Measurements on Cl3 Ti1 (phase not stated) find a density of 2.6 g/cm³ and a cohesive energy of 3.93 eV per atom (heats of formation). At the GGA-PBE level, Cl3 Ti1 [C2/m, monoclinic] (no spin) shows a calculated density of 2.36 g/cm3 and a cohesive energy of 4.03 eV per atom.